Tl₂Hg₃Se₄ (space group C2/c) / a learned potential, on slabs that it relaxed and DFT didn't / weighted surface energy ⟨γ⟩ from the Wulff construction (slabs optimised with an ML potential, not with DFT): 0.34 J/m² / fractional contribution of the dominant facet family to the Wulff surface area, using MLFF-relaxed rather than DFT-relaxed slabs: 27 % / flatness of the equilibrium crystal shape from slabs relaxed with a machine-learning potential rather than DFT: 1.21 / elongation of the equilibrium crystal shape from slabs relaxed with a machine-learned potential rather than DFT: 1.173 / Wulff shape sphericity (MLIP-relaxed slabs, no DFT relaxation): 0.93
SrAl2O4 (space group P21) / a learned potential, on slabs that it relaxed and DFT didn't / weighted surface energy ⟨γ⟩ from the Wulff construction (slabs optimised with an ML potential, not with DFT): 1.58 J/m² / fractional contribution of the dominant facet family to the Wulff surface area, using MLFF-relaxed rather than DFT-relaxed slabs: 20 % / flatness of the equilibrium crystal shape from slabs relaxed with a machine-learning potential rather than DFT: 1.12 / elongation of the equilibrium crystal shape from slabs relaxed with a machine-learned potential rather than DFT: 1.01 / Wulff shape sphericity (MLIP-relaxed slabs, no DFT relaxation): 0.949
MgGa₂SiN₄ (space group Pmn2₁) / a learned potential, on slabs that it relaxed and DFT didn't / weighted surface energy ⟨γ⟩ from the Wulff construction (slabs optimised with an ML potential, not with DFT): 2.34 J/m² / fractional contribution of the dominant facet family to the Wulff surface area, using MLFF-relaxed rather than DFT-relaxed slabs: 39 % / flatness of the equilibrium crystal shape from slabs relaxed with a machine-learning potential rather than DFT: 1.04 / elongation of the equilibrium crystal shape from slabs relaxed with a machine-learned potential rather than DFT: 1.43 / Wulff shape sphericity (MLIP-relaxed slabs, no DFT relaxation): 0.91
Zn₂TaN₃ (space group Cmc2₁) / a learned potential, on slabs that it relaxed and DFT didn't / weighted surface energy ⟨γ⟩ from the Wulff construction (slabs optimised with an ML potential, not with DFT): 1.72 J/m² / fractional contribution of the dominant facet family to the Wulff surface area, using MLFF-relaxed rather than DFT-relaxed slabs: 33 % / flatness of the equilibrium crystal shape from slabs relaxed with a machine-learning potential rather than DFT: 1.32 / elongation of the equilibrium crystal shape from slabs relaxed with a machine-learned potential rather than DFT: 1.14 / Wulff shape sphericity (MLIP-relaxed slabs, no DFT relaxation): 0.915
V₃C₂ (space group Cmcm) / a learned potential, on slabs that it relaxed and DFT didn't / weighted surface energy ⟨γ⟩ from the Wulff construction (slabs optimised with an ML potential, not with DFT): 3.11 J/m² / fractional contribution of the dominant facet family to the Wulff surface area, using MLFF-relaxed rather than DFT-relaxed slabs: 42 % / flatness of the equilibrium crystal shape from slabs relaxed with a machine-learning potential rather than DFT: 1.009 / elongation of the equilibrium crystal shape from slabs relaxed with a machine-learned potential rather than DFT: 1.05 / Wulff shape sphericity (MLIP-relaxed slabs, no DFT relaxation): 0.92
Cu2HgGeTe2S2 (space group C2) / a learned potential, on slabs that it relaxed and DFT didn't / weighted surface energy ⟨γ⟩ from the Wulff construction (slabs optimised with an ML potential, not with DFT): 0.47 J/m² / fractional contribution of the dominant facet family to the Wulff surface area, using MLFF-relaxed rather than DFT-relaxed slabs: 27 % / flatness of the equilibrium crystal shape from slabs relaxed with a machine-learning potential rather than DFT: 1.23 / elongation of the equilibrium crystal shape from slabs relaxed with a machine-learned potential rather than DFT: 1.01 / Wulff shape sphericity (MLIP-relaxed slabs, no DFT relaxation): 0.93
Sc4ZnS2 (space group Cmcm) / a learned potential, on slabs that it relaxed and DFT didn't / weighted surface energy ⟨γ⟩ from the Wulff construction (slabs optimised with an ML potential, not with DFT): 1.27 J/m² / fractional contribution of the dominant facet family to the Wulff surface area, using MLFF-relaxed rather than DFT-relaxed slabs: 48 % / flatness of the equilibrium crystal shape from slabs relaxed with a machine-learning potential rather than DFT: 1.032 / elongation of the equilibrium crystal shape from slabs relaxed with a machine-learned potential rather than DFT: 1.08 / Wulff shape sphericity (MLIP-relaxed slabs, no DFT relaxation): 0.92
CaCd₂ZnTe₄ (space group I4̄) / a learned potential, on slabs that it relaxed and DFT didn't / weighted surface energy ⟨γ⟩ from the Wulff construction (slabs optimised with an ML potential, not with DFT): 0.39 J/m² / fractional contribution of the dominant facet family to the Wulff surface area, using MLFF-relaxed rather than DFT-relaxed slabs: 66 % / flatness of the equilibrium crystal shape from slabs relaxed with a machine-learning potential rather than DFT: 1 / elongation of the equilibrium crystal shape from slabs relaxed with a machine-learned potential rather than DFT: 1 / Wulff shape sphericity (MLIP-relaxed slabs, no DFT relaxation): 0.91
Ba2Ta15O32 (space group R-3) / a learned potential, on slabs that it relaxed and DFT didn't / weighted surface energy ⟨γ⟩ from the Wulff construction (slabs optimised with an ML potential, not with DFT): 1.50 J/m² / fractional contribution of the dominant facet family to the Wulff surface area, using MLFF-relaxed rather than DFT-relaxed slabs: 27 % / flatness of the equilibrium crystal shape from slabs relaxed with a machine-learning potential rather than DFT: 1.49 / elongation of the equilibrium crystal shape from slabs relaxed with a machine-learned potential rather than DFT: 1 / Wulff shape sphericity (MLIP-relaxed slabs, no DFT relaxation): 0.93
Sb₃Te₂Se₂ (space group C2/m) / a learned potential, on slabs that it relaxed and DFT didn't / weighted surface energy ⟨γ⟩ from the Wulff construction (slabs optimised with an ML potential, not with DFT): 0.32 J/m² / fractional contribution of the dominant facet family to the Wulff surface area, using MLFF-relaxed rather than DFT-relaxed slabs: 16 % / flatness of the equilibrium crystal shape from slabs relaxed with a machine-learning potential rather than DFT: 1.171 / elongation of the equilibrium crystal shape from slabs relaxed with a machine-learned potential rather than DFT: 1.14 / Wulff shape sphericity (MLIP-relaxed slabs, no DFT relaxation): 0.95
LiScNiSn (space group F4̄3m) / a learned potential, on slabs that it relaxed and DFT didn't / weighted surface energy ⟨γ⟩ from the Wulff construction (slabs optimised with an ML potential, not with DFT): 1.526 J/m² / fractional contribution of the dominant facet family to the Wulff surface area, using MLFF-relaxed rather than DFT-relaxed slabs: 53 % / flatness of the equilibrium crystal shape from slabs relaxed with a machine-learning potential rather than DFT: 1 / elongation of the equilibrium crystal shape from slabs relaxed with a machine-learned potential rather than DFT: 1 / Wulff shape sphericity (MLIP-relaxed slabs, no DFT relaxation): 0.98
Sc₈Te₃ (space group C2/m) / a learned potential, on slabs that it relaxed and DFT didn't / weighted surface energy ⟨γ⟩ from the Wulff construction (slabs optimised with an ML potential, not with DFT): 1.22 J/m² / fractional contribution of the dominant facet family to the Wulff surface area, using MLFF-relaxed rather than DFT-relaxed slabs: 12 % / flatness of the equilibrium crystal shape from slabs relaxed with a machine-learning potential rather than DFT: 1.02 / elongation of the equilibrium crystal shape from slabs relaxed with a machine-learned potential rather than DFT: 1.09 / Wulff shape sphericity (MLIP-relaxed slabs, no DFT relaxation): 0.96